Simulation summary

r²SCAN+rVV10 predicts that Mn2Re4O16(O2)·12H2O (P-1) has an incompressibility of 18 GPa.

spin-polarised G₀W₀@r²SCAN+U gives FeO₄Ru (I4₁md) (start: r²SCAN+U) a lowest empty d level relative to the conduction band minimum (G0W0 on top of r²SCAN+U) of 0.00 eV.

r²SCAN+rVV10 predicts that ScGe3As5 (P3m1) has a V/N of 22.6 Å3/atom.

r²SCAN+U predicts that AlRuO4 (P2/c) has a mass per unit volume of 5.51 g cm⁻³ and a formation energy with respect to competing phases of 39 meV atom⁻¹.

r²SCAN predicts that NiGe3 (P-3m1) has a mass per unit volume of 6.65 g cm⁻³, a formation energy with respect to competing phases of 57 meV atom⁻¹, an E_coh of 4.15 eV per atom and a total density of states (TDOS) at EF of 0.26 per eV per atom.

r²SCAN gives Sr2YCu2O6 (I4/mmm) a theoretical band gap of 0.00 eV.

r²SCAN predicts that CuGaN₂Sr (P3m1) has a theoretical band gap of 0.00 eV.

UppASD on a fit to orders in HSE06 predicts that Fe₁₁O₁₆ (Imma) (couplings: orders-hse06, transition: Néel, kelvin: 300) has a maximum spin-wave frequency at room temperature of 35.9 THz, a spectral width of the highest-frequency magnon peak at room temperature of 2.0 THz and an AFM transition temperature T_N (as used in spin dynamics) of 1025 K.

r²SCAN+rVV10 gives O₆SiSnZr (Pmna) a V/N of 11.2 Å3/atom.

r²SCAN gives Al₂CaHfO₆ (C2/c) a V/N of 12.1 Å3/atom.

HSE gives AlO₄P (R3c) a theoretical direct band gap of 7.77 eV.

HSE predicts that In₆IrO₁₂ (R3̄) has a theoretical band gap of 1.88 eV.